| compound | space group | case | functional | remark | result | measured |
|---|---|---|---|---|---|---|
| tetragonal MgIn₂Ga₂ | P4/mbm, no. 127 | substitutional Tl on the In site, 1 in 12 | GGA-PBEsol | - | substitution energy 0.15 eV | - |
| TiPtNiZn | I-4m2 | Nb substituting for Ti, 1 in 8 | GGA-PBEsol | - | average DOS within approximately ±0.4 eV of the Fermi level 0.702 states/eV per atom | - |
| orthorhombic Sr₂GeSe₄ | Ama2, no. 40 | - | GGA-PBEsol | - | formation energy per atom -1.30 eV per atom | - |
| orthorhombic KPdH | Cmcm, no. 63 | (100) facet, 5.4 Å film | DFT-LDA | - | ionization energy 3.19 eV | - |
| tetragonal Y₅Bi₄Te | I4/m, no. 87 | neutral Bi vacancy, 30-atom cell, from the pure elements | HSE06 hybrid DFT | doubtful: it includes the strain energy of another functional's geometry | E_f 3.48 eV | - |
| rhombohedral CaCu₃SiGe₃O₁₂ | R3̄, no. 148 | - | r²SCAN+rVV10 | - | magnetization M 0.15 μB/atom | - |
| monoclinic Ni₃Te₂Se₄ | C2/m, no. 12 | (110) facet, 14.4 Å film | GGA-PBEsol | - | specific surface energy 0.86 J/m2 | - |
| monoclinic Na₂NiPbO₄ | P2/m, no. 10 | neutral interstitial H, 32-atom cell | GGA-PBEsol | doubtful: the moment doesn't fit the electron count, so bands are partly filled on this k-mesh | total spin magnetic moment of the cell 7.832 μB; highest spin moment of any atom 1.550 μB | - |
| triclinic Li₂Ga₂S₂TeSe | P1, no. 1 | - | r2SCAN meta-GGA | - | ΔE_mix vs. Cc LiGaSTe and Cc LiGaSSe 5.240 meV/atom | - |
| InN | F-43m | Ru substituting for In, 1 in 16 | r2SCAN meta-GGA | doubtful | substitution energy 2.54 eV | - |
| monoclinic SrTiP₂O₈ | C2/c, no. 15 | substitutional Ge on the P site, 1 in 8 | r2SCAN meta-GGA | - | substitution energy 5.34 eV | - |
| monoclinic Zr₂Ti₆Si₇Ge | Cm, no. 8 | neutral Si vacancy (site 1 of 5), 32-atom cell, from the pure elements | DFT-LDA | doubtful: it includes the strain energy of another functional's geometry | E_f 3.04 eV | - |
| monoclinic Mg₃Zn₅Se₄Te₄ | Pm, no. 6 | neutral Te vacancy (site 2 of 4), 32-atom cell | GGA-PBEsol | - | calculated largest energy gap near the Fermi level 1.270 eV; calculated occupied-unoccupied gap 1.270 eV | - |
| tetragonal ordered Ga₀.₇₅Al₀.₂₅N | I4̄2m, no. 121 | neutral Ga vacancy (site 2 of 2), 32-atom cell, from the pure elements | HSE06 hybrid DFT | doubtful: it includes the strain energy of another functional's geometry | E_f 8.11 eV | - |
| L10 manganese aluminum | - | - | r2SCAN meta-GGA | - | average DOS within approximately ±0.4 eV of the Fermi level 0.530 states/eV per atom; spin polarisation in the vicinity of the Fermi level -40.41 %; highest spin moment of any atom 2.807 μB | MnAl (τ, P4/mmm): ordered moment 1.94 μB (for Mn) |
| tetragonal TiHg | P4/mmm, no. 123 | (110) facet, 12.7 Å film | r2SCAN meta-GGA | - | average nearest-neighbor distance 2.920 angstrom; extent of the slab's atomic coordinates along the surface normal 10.82 angstrom; shortest interatomic distance 2.874 angstrom | - |
| MnPd2O6 | P-31m | - | HSE06 hybrid DFT | doubtful: it includes the strain energy of another functional's geometry | formation energy per atom -0.66 eV per atom | - |
| MgScAu2 | Fm-3m | (110) surface, 7.0 Å film | r2SCAN meta-GGA | - | average nearest-neighbor distance 2.803 angstrom; extent of the slab's atomic coordinates along the surface normal 4.724 angstrom; shortest interatomic distance 2.759 angstrom | - |
| rhombohedral KNa₂Au₃As₂ | R3̄m, no. 166 | - | r2SCAN meta-GGA | - | cell parameter a 5.827 angstrom; length of lattice vector c 19.60 angstrom | - |
| tetragonal SrAgTeF | P4/nmm, no. 129 | substitutional P on the Te site, 1 in 8 | r²SCAN+D3(BJ)-ATM | doubtful: it includes the strain energy of another functional's geometry | substitution energy 1.55 eV | - |
| hexagonal YPd₂Al₃ | P6/mmm, no. 191 | - | r2SCAN meta-GGA | - | average DOS within approximately ±0.4 eV of the Fermi level 0.388 states/eV per atom | - |
| monoclinic FeNiSe₄ | P2₁/c, no. 14 | (001) facet, 11.5 Å film | DFT-LDA | - | average DOS within approximately ±0.2 eV of the Fermi level 0.552 states/eV per atom; spin polarisation in the vicinity of the Fermi level 4.62 %; highest spin moment of any atom 0.612 μB | - |
| trigonal SnPtS₃Te | P3m1, no. 156 | substitutional P on the S site (site 2 of 3), 1 in 12 | mBEEF | doubtful: it includes the strain energy of another functional's geometry | substitution energy 0.84 eV | - |
| In6As5Sb | C2 | Fe substituting for In (next to 4 As), 1 in 24 | r2SCAN meta-GGA | - | calculated occupied-unoccupied gap 0.076 eV | - |